Calculated properties

r2SCAN predicts that Ag5Cu2 (I4/mmm, no. 139) has a length of lattice vector a of 2.880 angstrom, a unit-cell parameter c of 26.38 angstrom, a theoretical density of 10.11 g/cm^3, a mean nearest-neighbour (NN) spacing of 2.702 angstrom and a shortest interatomic distance of 2.452 angstrom. vdW-DF-C09 gives neutral antisite copper on the hafnium sublattice (Cu_{Hf}) in Cu2HfSe3 (P21/m, no. 11) (simulation box of 24 atoms) (remark: doubtful) a net spin magnetization integrated over the cell of 0.179 μ_B and a largest single-site spin moment (m_max) of 0.016 μ_B. OFR2 predicts that a neutral Pd vacancy (site 1 of 3) in PtPd3Ni4Si8 (Pm) (32-atom cell) has a mean density of states in a window of roughly ±0.4 eV centred on EF of 0.287 states/eV per atom. PET-OMAD-S (machine-learned potential) predicts that rhenium incorporated on the aluminum sublattice (Re_{Al}) in L12 TiAl3 (1 of 24 replaced) has a substitution energy E_sub of -0.15 eV. PET-OMAD-S (machine-learned potential) gives MgZnSSe (Cm, no. 8) a heat of formation of -1.02 eV atom⁻¹. HSE06 predicts that a neutral zinc monovacancy (V_{Zn}) (next to 4 Se) in Cd3Zn2Se4Te (R3m, no. 160) (simulation box of 40 atoms) (remark: doubtful: the moment doesn't fit the electron count, so bands are partly filled on this k-mesh) has a calculated largest gap near EF of 1.095 eV, a calculated electronic gap between occupied and empty levels of 0.000 eV, a net spin magnetization integrated over the cell of 1 μ_B and a largest single-site spin moment (m_max) of 0.231 μ_B. rev-vdW-DF2 gives silicon incorporated on the arsenic sublattice (Si_{As}) (4-fold site) in Ca2MgRh4As3 (P-4m2, no. 115) (1 of 12 replaced) (remark: doubtful: it includes the strain energy of another functional's geometry) a substitution energy E_sub of -0.42 eV. PBEsol predicts that Pb substituting for Zr in Hf2ZrTiN4 (P4/mmm) (1 in 4) has a mean density of states in a window of roughly ±0.4 eV centred on EF of 0.342 states/eV per atom. PBEsol predicts that Zn substituting for In in Ag5In (R3m) (1 in 4) (remark: doubtful) has a substitution energy E_sub of -0.29 eV. r²SCAN+rVV10 gives Ga4B2N4AsP (Cm, no. 8) (remark: doubtful) an electron effective mass m* of 0.23 m₀. r2SCAN gives the (100) D0a NbPt3 surface (6.8-Å-thick slab) a work function of 5.09 eV. In the lab, TlCuSe (P4/nmm) shows a formation enthalpy of -80.5 kJ/mol, or -0.278 eV/atom (298 K, EMF). r²SCAN+rVV10 predicts that TlCuSe (P4/nmm, no. 129) has a heat of formation of -0.29 eV atom⁻¹. PBEsol+SOC gives the (100) UCoP2 surface (P4/nmm, no. 129) (3.6-Å-thick slab) a mean density of states in a window of roughly ±0.2 eV centred on EF of 1.834 states/eV per atom, a largest single-site spin moment (m_max) of 1.329 μ_B and a largest orbital moment magnitude on any atom of 1.241 μ_B. HSE06 gives titanium incorporated on the niobium sublattice (Ti_{Nb}) (site 1 of 4) in Nb2W2CN3 (P3m1, no. 156) (8.33% Ti doping) a mean density of states in a window of roughly ±0.4 eV centred on EF of 0.193 states/eV per atom. r²SCAN-L predicts that hafnium incorporated on the niobium sublattice (Hf_{Nb}) in L10 NbIr (1 of 16 replaced) has a mean density of states in a window of roughly ±0.4 eV centred on EF of 0.829 states/eV per atom. In experiments on Mg2GeO4 (spinel, Fd-3m), the optical gap is 5.1 eV (film, spectroscopic ellipsometry). HSE06 predicts that titanium incorporated on the germanium sublattice (Ti_{Ge}) in Mg2GeO4 (Imma, no. 74) (1 of 4 replaced) has a calculated largest gap near EF of 4.656 eV and a calculated electronic gap between occupied and empty levels of 4.656 eV. AM05 gives arsenic incorporated on the silicon sublattice (As_{Si}) in Ti2RhSi2 (P4/mbm, no. 127) (1 of 12 replaced) (remark: doubtful: it includes the strain energy of another functional's geometry) a substitution energy E_sub of 0.53 eV. r2SCAN predicts that zinc incorporated on the magnesium sublattice (Zn_{Mg}) (next to 2 Au, 8 Mg and 2 Pd) in Mg8PdAu2 (Immm, no. 71) (1 of 32 replaced) has a length of lattice vector a of 4.469 angstrom, a unit-cell edge length b of 7.442 angstrom, a unit-cell parameter c of 12.53 angstrom, a doped-site bond distance d_avg, averaged over the 12 nearest neighbours of 2.910 angstrom and a relative variation of the volume per atom of -0.651 %. r2SCAN predicts that BaAlGaSe4 (Ama2, no. 40) has a mean Al–neighbor distance (4 nearest neighbors) of 2.403 angstrom. r²SCAN+rVV10 gives Cd substituting for Ag in CrAg3Se4 (P-43m) (8.33% Cd) a mean density of states in a window of roughly ±0.4 eV centred on EF of 0.489 states/eV per atom, a spin polarization around the Fermi energy of 36.06 %, a net spin magnetization integrated over the cell of 5.747 μ_B and a largest single-site spin moment (m_max) of 2.249 μ_B. PBEsol+DMFT gives ZrNbFe2P2 (Pmn21) a largest persistent d-electron local moment in the paramagnet of 0.223 μ_B, a maximum equal-time d-shell moment of 1.712 μ_B and a quasi-particle mass in units of the bare band mass of 1.296. TASK gives Ti3Zr2C2N3 (C2/m) a mean density of states in a window of roughly ±0.4 eV centred on EF of 0.302 states/eV per atom. r²SCAN+rVV10 predicts that CaSb7Te6 (Pm, no. 6) (dopants close together) (remark: doubtful: it includes the strain energy of another functional's geometry) has an energy of the pair relative to the two isolated defects of 0.251 eV. r²SCAN+SOC gives the (100) ZrAu3 surface (Pmmn, no. 59) (12.0-Å-thick slab) a work function of 4.69 eV.